Computed values

When Pb substituting for Ag in Ag4SSe (P4mm) (1 in 16) is calculated with HSE06 hybrid DFT (remark: doubtful: the run may have ended in a false, metastable or unconverged electronic or spin state), the total magnetization of the cell is 0.000 μB and the maximum local spin moment is 0.000 μB.

When the neutral Sn self-interstitial in TiSnPt2S8 (#156) (cell size N_atoms = 36) is calculated with HSE06 hybrid DFT (remark: doubtful: the k-mesh, or the interpolation on it, may be too coarse), the total magnetization of the cell is 0.500 μB.

We ran DFT (PBEsol) on a neutral Mg vacancy in MgCdO2 (#122) (cell size N_atoms = 32) and found that its total magnetization of the cell is 2 μB and its maximum local spin moment is 0.389 μB.

When C substituting for O (site 4 of 5) in CaGe2O5 (P-1) (10% C) is calculated with DFT (PBEsol), the total magnetization of the cell is 2 μB.